Calculated properties

r²SCAN with HSE06 band edges predicts that crystalline Ir3Cu on amorphous HfO2 with 2 O/nm² between them (remark: a learned potential made the glass; doubtful) has a hole barrier of 2.663 eV.
r²SCAN+rVV10 predicts that the NbSb2 (20-1)/TiAl (101) interface has a work of separation of 2.30 J/m², a shortest distance across of 2.65 Å and a contact potential of 0.40 eV.